Calculations on Ga2AlPAs2 [P3m1] with PBE yield an orientationally averaged effective hole mass (harmonic average) of 0.146 mₑ, a polycrystalline shear modulus in the Voigt-Reuss-Hill approximation of 43.23 GPa, an E_Hill of 107.0 GPa, an elastic modulus C11 of 132.6 GPa and an elastic modulus C12 of 39.19 GPa.